First-principles data

Co2CaSiSb in I4mm (-1.2% biaxial strain in the (001) plane) was studied in HSE06, where its volume equals 16.6 Å³/atom.
Within SOGGA11, Cu6AsN in Fm-3m is found to have a volume of 19.1 Å³/atom.
GaAgP2Se5S in P1 was studied in HSE06+D3(BJ), where its volume equals 22.0 Å³/atom.
Ga2Al2SbAs3 in Pmm2 (-0.75% biaxial strain in the (001) plane) was studied in GFN1-xTB (tight binding), where its volume equals 23.8 Å³/atom.